compound  symmetry  theory  remark  ΔE_f [eV/atom]
CeCu3B2  P6/mmm  LDA  doubtful: it includes the strain energy of another functional's geometry  0.09